First-principles data

Formula; System; Functional; Remark; Result
adsorbate-free Mo(110); "reaction Me* → CH2* + H* (ligand's decomposition on a metal; following CH4 → Me* + H), 1.12 nm² slab cell"; RPBE//r2SCAN+rVV10; not checked against measurements; "ΔE_rxn -0.11 eV; best-site reaction energy to the product, among the sites sampled -0.22 eV"
CH3NC(CH3)NC* dissociation into CH3CNCH3* and CN* on the Al/Ni-terminated NiAl(110) surface; -; rev-vdW-DF2; not checked against measurements; reaction energy with each species adsorbed separately 0.10 eV
bond scission of adsorbed CHC that gives C2* and H* on iridium (211); -; RPBE//rev-vdW-DF2; not checked against measurements; reaction energy with each species adsorbed separately 0.26 eV
bond scission of adsorbed AlF3 that gives AlF2* and F* on tungsten (110); -; r2SCAN+rVV10//rev-vdW-DF2; this method puts whole depositions too far uphill; reaction energy with each species adsorbed separately 0.51 eV
reaction Ni(iPr-dad)* + O* → Ni(CH3CH(CH3)NCHCHNC(CH3)CH3)* + OH* on Ni(111); iPr-dad: 1,4-diisopropyl-1,4-diazabutadiene; rev-vdW-DF2; this method puts whole depositions too far uphill; reaction energy with each species adsorbed separately 0.20 eV
amorphous SiO2 film surface with an areal OH density of 4.1/nm²; "reaction O-[C5H13O2Si]* + HfCl4 → O-HfCl3* + [C5H13O2Si]Cl at a full inhibitor layer of trimethoxy(propyl)silane (bound by Si(nPr)(OMe)3 + H* → SiC5H13O2* + CH4O; 2.8 per nm²), less one molecule per cell,, lateral cell area: 1.45 nm²"; r2SCAN+rVV10; "not checked against measurements; one patch of a glass that a learned potential made; the slab has a lower form"; reaction energy from the separated reactants to the adsorbed products -0.49 eV
step in which surface-bound cyclopentadienyl reacts with one O adatom to leave the CCHCHCHCH ring and OH bound to Ru(10-15); -; optB88-vdW//rev-vdW-DF2; not checked against measurements; reaction energy with each species adsorbed separately 0.17 eV
dissociation of adsorbed HCl into adsorbed Cl and H on Al-terminated θ-CuAl2(001); -; r2SCAN+rVV10//rev-vdW-DF2; not checked against measurements; reaction energy with each species adsorbed separately -1.49 eV
amorphous Al2O3 with 7.2 OH per nm²; reaction Ru(cymene)(chd) → Ru(cymene)* + chd (Ru(cymene)(chd) = (1,3-cyclohexadiene)(p-cymene)ruthenium), 1.11 nm² cell; optB88-vdW//r2SCAN+rVV10; "not checked against measurements; one patch of a glass that a learned potential made; the adsorbed product is no minimum; the slab has a lower form"; reaction energy from the separated reactants to the adsorbed products 1.17 eV
the reaction Rh(CH2CHCH2)2* + O* → Rh(CH2CHCH2)(CH2CHCH)* + OH* on Rh(211); -; rev-vdW-DF2; this method puts whole depositions too far uphill; reaction energy with each species adsorbed separately -0.37 eV
Al(N(CH3)3) dissociation to Al + N(CH3)3 (all species adsorbed on Co(0001)); -; RPBE//rev-vdW-DF2; this method puts whole depositions too far uphill; reaction energy with each species adsorbed separately 0.89 eV
dissociation of adsorbed Al(C2H5)2F into Al(C2H5)2* and F* on Al-terminated Al3Ti(110); -; rev-vdW-DF2; this method puts whole depositions too far uphill; reaction energy with each species adsorbed separately 0.27 eV
CH3OH* → CH2OH* + H* on Co/Si-terminated CoSi2(110); -; optB88-vdW//rev-vdW-DF2; not checked against measurements; reaction energy with each species adsorbed separately 0.07 eV
reaction Ta(N(CH3)2)(NH2)* → Ta(N(CH3)2)(NH)* + H* on N-terminated ε-TaN(10-11); -; r2SCAN+rVV10//rev-vdW-DF2; this method puts whole depositions too far uphill; reaction energy with each species adsorbed separately -1.08 eV
otherwise clean Si(001)-2×1, with its top three layers of Ge; reaction Cl* + H* → HCl(g) (recombinative desorption) at neighbouring atoms of two dimers in one row (Ge-Cl and Ge-H), 2.36 nm² cell; r2SCAN+rVV10; "not checked against measurements; a state with two lone dangling bonds may have a lower, spin-polarized form"; "reaction energy to the separated products 1.71 eV; pre-desorption reaction energy (to adsorbed products) 1.27 eV; desorption energy of the volatile product 0.44 eV"
C2H6* → C2H5* + H* on N/Ti-terminated TiN(100); -; r2SCAN+rVV10//rev-vdW-DF2; not checked against measurements; reaction energy with each species adsorbed separately 0.80 eV